First-principles data

Ni (Fm-3m) (started as Fmmm) was studied in r2SCAN, where its near-Fermi-level density of states (DOS, window half-width ≈ 0.2 eV) equals 1.285 states/eV per atom, its avg. Fermi velocity v$_{F}$ equals 3.426 10⁵ m/s, its spin polarisation in the vicinity of the Fermi level equals -77.57 %, its VRH shear modulus G equals 107.0 GPa, its polycrystalline Young's modulus (Hill) equals 277.3 GPa and its elastic stiffness constant C$_{11}$ equals 315.9 GPa. Experiment gives it a shear modulus of 80 GPa, a Young's modulus of 210 GPa (298 K) and a C11 of 250 GPa (rounded values).
Sr$_{2}$CaHf$_{2}$O$_{7}$ (I4mm) (3 GPa) was studied in r2SCAN, where its calculated smallest direct gap equals 4.440 eV.
Within PBEsol, MgZnO$_{2}$ (Pmn2$_{1}$) (5 GPa) is found to have a cell volume per atom of 11 Å³/atom.
Ga$_{3}$AlAs$_{4}$ (I-42m) (+3% uniaxial strain parallel to [100]) was studied in MACE-MPA-0 (machine-learned potential), where its wavenumber of the lowest-lying optical phonon at the Brillouin zone centre (negative if imaginary) equals 84.65 1/cm.